First-principles data

Crystal, Space group, Case, Method, Remark, θD from elastic constants [K], experimental value
NaLiH2, P4/mmm, -, PBEsol, -, 705.7, -
SiSn, P63mc, -, LDA, -, 338.4, -
yttrium cadmium indium oxide YCd2InO5, P63/mmc, -, PBEsol, -, 316.8, -
Ga6AlSb2As5, Cm, -, PET-OMAD-S (machine-learned potential), -, 292.6, -
ordered AlP0.75As0.25, Amm2, -, MACE-MPA-0 (machine-learned potential), -, 476.7, -
Pd-Pt compound PdPt, P4/mmm, with the lattice vectors of PdNi, PBEsol, -, 384.4, -
Al2Mn, Fm-3m, -, r2SCAN, -, 357.9, -
BaSrZr2O6, Pmm2, -, PBEsol, -, 518.5, -
Ru-Cu-Al compound RuCuAl2, P4/mmm, -, PBEsol, -, 510.8, -
ordered Sc0.75Ga0.25N, Pmmm, with the lattice vectors of Sc3InN4, r2SCAN+rVV10, -, 722.3, -
GaAlNP, Pmm2, -, PBE, -, 549.9, -
ordered GaAs0.75Sb0.25, Pmm2, -, PET-OMat-S (machine-learned potential), -, 294.9, -
β-silicon nitride, -, -, r2SCAN, -, 973.7, Si3N4 (phase not stated): Debye temperature = 1248 K
Al3PAsSb, P3m1, -, PBEsol, -, 367.2, -
CuPt-type In0.5Ga0.5As, -, -, PBE, doubtful, 265.1, -
Ga3AlAs2Sb2, Cm, -, SevenNet-0 (machine-learned potential), -, 224.3, -